DFT results

Formula	Space group	System	Functional	Remark	Result
FeCo	-	film, in (110) orientation,, thickness ≈ 10 Å, Ru substituted for the outermost Co	WC	-	calculated band gap 0.00 eV
Cd3ZnS4	P-43m	neutral Zn vacancy, 32-atom cell	PBE+D3(BJ)	doubtful: the moment doesn't fit the electron count, so bands are partly filled on this k-mesh	net spin moment of the cell 0.505 μB; largest spin moment on one atom 0.075 μB
In3Al5N8	P3m1	neutral N vacancy (site 1 of 8), 48-atom cell, from the pure elements	DFT-PBEsol	-	formation energy 4.16 eV
ZrPtSi	Pnma	(010) surface, 3.9 Å film	DFT-PBE	-	calculated band gap 0.00 eV
ZrGe (010) surface	Pnma	7.9 Å thick layer	DFT (LDA)	doubtful: it includes the strain energy of another functional's geometry	surface energy 1.81 J/m²
Ga2AlPAs2	Imm2	(010) surface, 12.0 Å film	HSE06@PBE	-	electron affinity 3.88 eV
In2Ga2P3As (11-20) surface	R3m	6.1 Å thick layer	hybrid DFT (HSE06)	-	ionization potential 5.61 eV
WMoS2Te2	P3m1	-	PBE+D3(BJ)	-	lattice constant a 3.313 Å; lattice constant c 12.77 Å